1. monoclinic Cu4Ga3AlO8 (No. 10), V_Ga^{×} (site 1 of 3), 32-atom host supercell, chemical potentials taken from the elemental phases: optB88-vdW (remark: doubtful: it includes the strain energy of another functional's geometry) defect formation energy 6.78 eV
2. monoclinic In6GaAlN8 (No. 8), V_In^{×} (site 6 of 6), 32-atom host supercell, chemical potentials taken from the elemental phases: r²SCAN+D3(BJ)-ATM (remark: doubtful: it includes the strain energy of another functional's geometry) defect formation energy 6.52 eV
3. MgScPdNi (F-43m), neutral Sc-on-Mg antisite, 32-atom cell, from the pure elements: DFT-r2SCAN defect formation energy -0.46 eV
4. monoclinic TaNb7As2P6 (No. 8), V_As^{×} (next to 6 Nb), 32-atom host supercell, chemical potentials taken from the elemental phases: DFT-PBEsol defect formation energy 3.87 eV
5. trigonal La2AgIn3 (No. 156), In_Ag^{×}, 36-atom host supercell, chemical potentials taken from the elemental phases: DFT-PBEsol defect formation energy -0.24 eV
6. triclinic Ag9BS6 (No. 1), B_S^{×} (site 3 of 6), 32-atom host supercell, chemical potentials taken from the elemental phases: MS0 (remark: doubtful: it includes the strain energy of another functional's geometry) defect formation energy 2.52 eV
7. monoclinic TaW2MoSe8 (No. 8), V_W^{×} (site 1 of 2), 24-atom host supercell, chemical potentials taken from the elemental phases: N12 (remark: doubtful: it includes the strain energy of another functional's geometry) defect formation energy 4.83 eV
8. orthorhombic Ca4Al3Si (No. 25), V_Ca^{×} (next to 3 Al and 4 Si), 32-atom host supercell, chemical potentials taken from the elemental phases: SevenNet-0 (machine-learned potential) defect formation energy 1.97 eV
9. cubic ZrIrPdAl (No. 216), Zr_Pd^{×}, 32-atom host supercell, chemical potentials taken from the elemental phases: MACE-MPA-0 (machine-learned potential) defect formation energy 1.04 eV
10. TiRuAl2 (F-43m), neutral Al vacancy (next to 4 Al and 4 Ti), 32-atom cell, from the pure elements: DFT-PBEsol (remark: doubtful) defect formation energy 1.32 eV
11. tetragonal Ta2Pt9Ni (No. 123), V_Pt^{×} (site 4 of 4), 24-atom host supercell, chemical potentials taken from the elemental phases: DFT-PBEsol defect formation energy 1.91 eV
12. rhombohedral In3Al4P4Sb3 (No. 160), V_Al^{×} (site 2 of 4), 42-atom host supercell, chemical potentials taken from the elemental phases: DFT-PBEsol defect formation energy 0.68 eV
13. triclinic In4P3Sb (No. 1), V_In^{×} (site 2 of 4), 32-atom host supercell, chemical potentials taken from the elemental phases: DFT (LDA) (remark: doubtful: it includes the strain energy of another functional's geometry) defect formation energy 2.52 eV
14. cubic NaLi2Sb (No. 225), V_Sb^{×}, 32-atom host supercell, chemical potentials taken from the elemental phases: DFT-r2SCAN defect formation energy 4.36 eV
15. tetragonal SnSi3 (No. 115), V_Si^{×} (next to 2 Si and 2 Sn), 32-site supercell, μ_Si at the Si-rich limit: DFT (LDA) defect formation energy 1.88 eV
16. CrPt4PdP (P4/mmm), neutral P interstitial, 28-atom cell, from the pure elements: SevenNet-0 (machine-learned potential) defect formation energy 0.19 eV